Computed values

When an O atom (bonded to 1 In, 1 Ga and 1 Zn; 2.56 Å from the defect) at an O vacancy holding one H (charge +1; as H on metal; the missing O was bonded to 1 Ga and 2 Zn; nearest metals Ga at 1.5 Å, Zn at 2.0 Å, Zn at 2.6 Å, Ga at 2.9 Å and Ga at 2.9 Å) in InGaZnO₄ quenched into the amorphous state at 3 K ps⁻¹ is calculated with LAK on r2SCAN geometries (remark: such values missed their lab check; a learned potential made the glass; includes a lasting rearrangement of the glass), the ¹⁷O quadrupolar coupling constant C_Q is 5.25 MHz.